Simulation summary

HSE06 hybrid DFT gives a Zn substitutional on In (next to 3 As and 1 Sb) in tetragonal In8As7Sb (#121) (sublattice concentration 1/16) a calculated widest gap near the Fermi level of 0.302 eV and a calculated gap between filled and empty levels of 0.000 eV.

r2SCAN meta-GGA predicts that a neutral C vacancy (site 3 of 7) in monoclinic Hf3Nb3TiC7 (#8) (cell size N_atoms = 42) has a density of states within about 0.4 eV of the Fermi level of 0.209 states/eV per atom.

HSE06 hybrid DFT predicts that a (11-20) slab of rhombohedral Ba2CuZn (#160) (film 8.9 angstroms in thickness) has a work function of 2.48 eV.

DFT-LDA predicts that a (1 1 0) slab of tetragonal Co2ZnSi (#123) (film 3.8 angstroms in thickness) has a density of states within about 0.2 eV of the Fermi level of 1.257 states/eV per atom.

rVV10 gives triclinic HfZrTi2S8 (#2) (remark: doubtful: the gap is so narrow that the bands may be inverted) a mean electron mass of 0.60 electron masses.

r2SCAN meta-GGA gives monoclinic Sn2GeC (#12) a density of states within about 0.4 eV of the Fermi level of 0.116 states/eV per atom.

SCAN+rVV10 gives the (001) surface of Ta3WMo8 (Immm) (4.8 Å film) (remark: doubtful: it includes the strain energy of another functional's geometry) a surface energy of 4.02 J/m².

r2SCAN meta-GGA gives a K substitutional on Sr in tetragonal SrPdF4 (#140) (sublattice concentration 1/4) a lattice constant a of 5.830 Å, a lattice constant c of 10.81 Å, a mean distance from the doped site to its 8 nearest neighbours of 2.655 Å and a change in volume per atom of 1.364 %.

PBEsol+D3 predicts that the (010) surface of SrCaAuZn (Amm2) (6.5 Å film) has a work function of 3.17 eV.

HSE06 hybrid DFT gives a Cl substitutional on S in tetragonal AgCuHgGeS4 (#82) (sublattice concentration 1/16) a calculated widest gap near the Fermi level of 0.864 eV and a calculated gap between filled and empty levels of 0.000 eV.

MACE-MPA-0 (machine-learned potential) predicts that hexagonal Sc3Pt2Ga3 (#189) (remark: without LO-TO splitting) has a top optical phonon of 246 cm⁻¹.

HLE16 gives a (11-20) slab of rhombohedral Mg4CdTe5 (#160) (film 6.8 angstroms in thickness) an electron affinity of 3.83 eV.

HSE06 hybrid DFT gives monoclinic NiAgCuAl4 (#6) a density of states within about 0.4 eV of the Fermi level of 0.263 states/eV per atom and an energy of mixing from Ag2CuAl4 and Ni2CuAl4 in the R3m structure of 35.60 meV/atom.

DFT-LDA predicts that a thin (001)-oriented layer of Sc5Si2Te2 (~11 Å thick, indexed on the ordered crystal's axes, outermost Sc replaced by Ga) has a density of states within about 0.2 eV of the Fermi level of 0.762 states/eV per atom.

TM predicts that a neutral O interstitial in SrTeO4 (I41/a) (24-atom cell, from the pure elements) (remark: doubtful: it includes the strain energy of another functional's geometry) has a defect formation energy of 1.30 eV.

DFT (PBEsol) gives orthorhombic NbPtPd4 (#65) an elastic Debye temperature of 352.2 K.

DFT (PBEsol) gives a (0 1 0) slab of monoclinic silicon (#11) (H-terminated 7.7 Å slab) a surface energy relative to the bulk and H2 molecules of 0.135 J/m².

HSEsol gives a neutral Ni-on-Ga antisite (4-fold site) in tetragonal La2Ni4InGa3 (#115) (cell size N_atoms = 30) a density of states within about 0.4 eV of the Fermi level of 0.566 states/eV per atom.

DFT (PBEsol) predicts that NaTlO2 (I41/amd) has a calculated widest gap near the Fermi level of 0.729 eV and a calculated gap between filled and empty levels of 0.729 eV.

r2SCAN meta-GGA predicts that Ru substituting for Rh in Mg2RhAl3 (R-3m) (1 in 4) has a substitution energy of 0.60 eV.

r2SCAN meta-GGA predicts that a C substitutional on S (next to 2 Cu and 2 Ge) in orthorhombic copper germanium sulfide (#44) (sublattice concentration 1/15) has a density of states within about 0.4 eV of the Fermi level of 0.293 states/eV per atom.

PET-MAD-S 1.6 (machine-learned potential) gives a (1 1 0) slab of filled Re3B-type V3PN (film 5.9 angstroms in thickness) a surface energy of 2.34 J/m².

r2SCAN meta-GGA gives a neutral Ga-on-Ag antisite in cubic Sc2AgGa (#225) (cell size N_atoms = 32) a density of states within about 0.4 eV of the Fermi level of 0.694 states/eV per atom.

DFT-LDA gives a (0 1 0) slab of orthorhombic TiNi5 (#65) (film 15.8 angstroms in thickness) a work function of 4.46 eV.